Calculated properties

Within r²SCAN, FeTaSb (space group F-43m) (on the lattice of VFeSb) is found to have a lowest optical-branch frequency at the BZ center (negative for an imaginary mode) of 212.0 cm⁻¹.
Within GGA-PBEsol, Nb3Hf5C8 (space group P4mm) is found to have an average volume per atom of 11.8 Å^3/atom.
Within GGA-PBEsol, Sn2CuZr (space group P4/nmm) is found to have an electronic DOS in a window of about ±0.2 eV centered on the Fermi energy of 0.486 states/eV per atom.
Within GW (G₀W₀@PBE), HfSiO4 (space group F-43m) is found to have a calculated E_gap of 7.08 eV. As measured, HfSiO4 (amorphous) has a band gap of 6.0 eV.
SnNiLa2O6 (space group P21/c) (+1% biaxial strain in the (001) plane) was studied in GGA-PBE, where its highest spin magnetic moment among all atomic sites equals 1.549 μ_B, its E(ε) − E(0) equals 1.720 meV per atom and its half-trace of the in-plane stress tensor (compression negative) equals 2.067 GPa.
Co4AlSiO8 (space group F-43m) (+1.2% uniaxial strain along [111]) was studied in GGA-PBE, where its calculated E_gap equals 0.00 eV.
PbCo2Sb3O8 (space group Ama2) was studied in r²SCAN, where its net spin moment equals 0.00 μB per atom.
Within PBE+D3(BJ), TlSbO2 (space group P4mm) is found to have a calculated min. direct gap of 1.632 eV.
MoW3S4Se4 (space group Cm) (+0.8% biaxial strain in the (100) plane) was studied in GFN1-xTB (tight binding), where its electron effective mass m* equals 0.87 m_e.
Within PBE+U, RbNiGaF6 (space group Imma) is found to have an E_f of -2.82 eV per atom.
Al2Ga3P5 (space group R3m) was studied in SevenNet-0 (machine-learned potential), where its average volume per atom equals 20.9 Å^3/atom.
TiS2 (space group P-3m1) (on the lattice of SnS2) was studied in PBE+D3(BJ) (remark: without LO-TO splitting), where its highest phonon wavenumber at q = 0 (without LO–TO splitting) equals 288 cm⁻¹.